First-principles data

The Be–vacancy complex (BeAl–VN) in wurtzite AlN (charge +1, spin 1/2, about Cs symmetry, nucleus: Al with 3 N at 1.84 to 1.85 Å, with the most spin, mean of 2 alike) was studied in DD-PBE0 on HSE06 geometries (remark: the isotropic part lacks core polarization), where its isotropic ²⁷Al hyperfine coupling a equals 90.9 MHz and its axial ²⁷Al hyperfine coupling b (A∥ = a + 2b) equals 15.6 MHz.